Computed values

abstraction reaction MoO2Br2 + H → MoO2Br + HBr in the gas phase
functional: transition-state theory with Eckart tunneling on PBE0-D3(BJ)//ωB97X-D3(BJ)
remark: not checked against measurements; a far lower saddle may exist; another path may be far faster
log10 of the rate constant in cm³ molecule⁻¹ s⁻¹ (100 °C, high-pressure limit): -13.9
log10 of the rate constant in cm³ molecule⁻¹ s⁻¹ (200 °C, high-pressure limit): -13.2
log10 of the rate constant in cm³ molecule⁻¹ s⁻¹ (300 °C, high-pressure limit): -12.8
log10 of the rate constant in cm³ molecule⁻¹ s⁻¹ (400 °C, high-pressure limit): -12.4